First-principles data

Formula & Case & Functional & Result \\
\hline
rhombohedral Bi$_{2}$Te$_{3}$ & phosphorus incorporated on the bismuth sublattice (PBi) & r2SCAN+rVV10 & d$_{min}$(P–Te), q = 0 2.59 Å; distance of the P atom from the lattice site, charge 0 0.29 Å \\
zinc-blende CdTe & interstitial phosphorus (P$_\text{i}$) & DD-RSH-CAM & d$_{min}$(P–Te), q = +3 2.54 Å; d$_{min}$(P–Cd), q = +1 2.48 Å; d$_{min}$(P–Te), q = 0 2.45 Å; d$_{min}$(P–Cd), q = -1 2.47 Å \\